According to PBEsol on HSE06 geometries, a substitutional Mg dopant in Si (silicon) (charge 0, spin 1, about C3v symmetry, nucleus: Si with 4 Si at 2.34 to 2.36 Å, 5.78 Å from the atom with the most spin, mean of 3 alike) has a Voronoi spin population of the atom of 0.009 electrons.

According to HSE06 hybrid DFT, a Hf vacancy in monoclinic hafnia (#14) (charge +1, spin 1/2, about C1 symmetry, nucleus: Hf with 7 O at 2.02 to 2.24 Å, 4.22 Å from the atom with the most spin) (remark: a lower, rearranged state exists; the state is in doubt) has a Voronoi spin population of the atom of 0.009 electrons, a local s-channel spin population (PAW-sphere projection) of 0.001 electrons, an atomic p spin population ρp (PAW sphere) of 0.003 electrons and a d contribution to the site's PAW-sphere spin magnetisation of 0.005 electrons.

At the PBEsol on HSE06 geometries level, Fe on Si's site in 4H-SiC (P63mc) (4H polytype, charge 0, spin 2, on the hexagonal site of Si, about Cs symmetry, nucleus: Si with 4 C at 1.88 to 1.90 Å, 3.07 Å from the atom with the most spin, mean of 2 alike) shows a Voronoi spin population of the atom of 0.012 electrons.

At the HSE06 hybrid DFT level, antisite N on the Si sublattice in beta-silicon nitride (charge 0, spin 1/2, about C1 symmetry, nucleus: Si with 4 N at 1.71 to 1.83 Å, 3.0 Å from the atom with the most spin) shows a Voronoi spin population of the atom of 0.007 electrons, a local s-channel spin population (PAW-sphere projection) of 0.001 electrons, an atomic p spin population ρp (PAW sphere) of 0.003 electrons and a d contribution to the site's PAW-sphere spin magnetisation of 0.001 electrons.